Crystal  Space group  System  Functional  Energy relative to the unstrained cell [meV/atom]  Mean in-plane stress, positive in tension [GPa]
Sr2Zn4GeSi3  P-4m2  +2% biaxial strain in the (001) plane  PET-MAD-S 1.6 (machine-learned potential)  5.558  2.241